Calculated properties

According to rev-vdW-DF2, (CH3)2NNH2* on F-precovered Ir(111), 11.6 F nm⁻² (1.03 nm² cell) has a nearest-neighbour N_ads–Ir_surf distance of 2.10 angstrom, a max. C-N bond length (adsorbate) of 1.50 angstrom and an internal N-N bond length of the adsorbate of 1.49 angstrom.